First-principles data

According to r²SCAN with HSE06 band edges, Pt on BP(001) (remark: this method failed a lab check: a barrier's change between two contacts on one III–V crystal; this method failed a lab check: a barrier's change between two nitrides or other such compounds on Si or Ge) has an n-type Schottky barrier of 1.37 eV and a p-type Schottky barrier of 0.58 eV.
At the r²SCAN+rVV10 with HSE06 band edges level, an AlGaAs₂(112) [zincblende (110)]/CuAlSe₂(110) junction, fit 2 (remark: not checked against measurements) shows a VBO (AlGaAs₂ relative to CuAlSe₂) of 0.51 eV and a CBO (AlGaAs₂ relative to CuAlSe₂) of -0.05 eV.